DFT results

optB86b-vdW on r2SCAN geometries run on cubic nickel monoaluminide [Pm-3m], niobium diffusion via vacancies, Al sublattice, paired with V_Al, rich limits at the elemental references or the onset of spontaneous vacancy formation, other compounds not considered (remark: the same calculation in r2SCAN missed its lab check; an upper bound; diffusion in real samples may be far faster) finished: activation energy of diffusion with equilibrium vacancies (Ni-rich) = 2.36 eV, activation energy of diffusion with equilibrium vacancies (Al-rich) = 3.43 eV